DFT results

| Crystal | Case | Theory | Remark | Result |
|---|---|---|---|---|
| a-InGaZnO$_4$ obtained at a quenching rate of 3 K ps⁻¹ | Ga atom (bonded to 4 O at 1.82 to 1.88 Å) (the lower in coupling of 2 such), quenched structure 8, no defects | LAK on r²SCAN geometries | such values missed their lab check; a learned potential made the glass | quadrupole coupling C_Q of ⁷¹Ga -15.2 MHz |
| hydroxylated m-HfO$_2$(-111) slab with 2.3 singly coordinated and 2.3 bridge-bonded OH groups per nm² of surface | surface Hf atom (bonded to 6 O, and to O and C of the adsorbate; 1.6 Å below the adsorbate-free surface's top heavy atom) beside intact adsorbed CO2, areal coverage of 0.76 per square nanometer | r²SCAN on r²SCAN+rVV10 geometries | at best metastable, as a reacted form is lower | Bader charge of Hf (ground state) 2.66 e; Bader charge of Hf (with the core hole, counting its charge) 2.80 e |
| the reaction MoCl4* + AlH2* → AlH2Cl* + MoCl3* on Mo(110) | - | optB88-vdW//rev-vdW-DF2 | this method puts whole depositions too far uphill | reaction energy (each species adsorbed separately) 0.43 eV |
| gaseous SiCl(NH3)⁺ | singlet, cation of: amminechlorosilicon | ωB97X-D3(BJ) | - | Si-Cl distance 2.015 Å; Si-N distance 2.006 Å; Cl-Si-N angle 93 degrees |
| amorphous multicomponent oxide with In, Ga and Zn cations in a mole ratio of 3:1:2 | O atom (bonded to 3 In and 1 Zn at 2.04 to 2.19 Å), quenched structure 7, no defects | r²SCAN | such values missed their lab check; a learned potential made the glass | quadrupole coupling C_Q of ¹⁷O -1.59 MHz; field-gradient asymmetry η 0.71 |
| 4H-SiC | point defect Ba$_{\mathrm{C}}$, site 2b, first coordination shell 4 × Si, average site–Si distance 1.88 Å | HSE06 | a charge may not be stable; the host's gap may be too narrow | transition level above valence band (+4/+3) 0.62 eV; transition level below conduction band (+4/+3) 2.52 eV; transition level above valence band (+2/+1) 1.85 eV; transition level below conduction band (+2/+1) 1.29 eV; transition level above valence band (+1/0) 2.01 eV; transition level below conduction band (+1/0) 1.13 eV |
| gas-phase reaction Ta((CH3)3CN)(N(CH3)2)3 → Ta((CH3)3CN)(N(CH3)2)2 + N(CH3)2 | - | RPBE//PBE0-D3(BJ) | not checked against measurements | reaction enthalpy at 298 K 310.0 kJ/mol |
| interstitial H near the interface of Hf0.5Zr0.5O2/SiO2 on Si(001) | 1.6 Å into the amorphous SiO2 from interface 1, the upper (001) face of Si against SiO2, bonded to 1 Si at charge +1, bonded to 1 Si at charge -1, Fermi level at the VBM of Si, against H2 molecules | r²SCAN | one site in one model; probably a metastable form; not checked against measurements | formation energy (charge 0) 2.32 eV |
| entrance-channel complex for gas-phase formation of CH$_3$Si(CH$_3$)$_2$SiH$_2$Cl from SiCl(CH$_3$)$_3$ and SiH$_2$ by insertion | S = 0 | PBE0-D3(BJ)//ωB97X-D3(BJ) | not checked against measurements | enthalpy at 298 K relative to the separated reactants -55.7 kJ/mol |
| AgTaO$_3$ with the perovskite structure | fully optimized at 0 GPa, space group R-3c, pseudocubic axes chosen so that a ≤ b ≤ c | GGA-PBEsol | - | lattice constant a 3.912 Å; lattice constant b 3.912 Å; lattice constant c 3.912 Å; volume per formula unit 59.84 Å³ |
| the gas-phase dissociation GaMe2(OAc)⁺ → GaMe2 + OAc⁺ (rearranged) | - | ωB97M-V//ωB97X-D3(BJ) | not checked against measurements | dissociation energy at 0 K 3.70 eV |
| intermediate in the aqueous cleavage of the Ge-H bond of Ge(SiH3)2F-H (a cluster model of SiGe) by HF | 3 further explicit waters, etchant at 1 mol/L, associative path; at this point: adduct | ωB97M-V/SMD//B3LYP-D4 | - | Ge-H Wiberg bond order (bond to the leaving group) 0.94; intrinsic atomic orbital charge on the central Ge 0.56 e; intrinsic atomic orbital charge on the leaving H -0.09 e |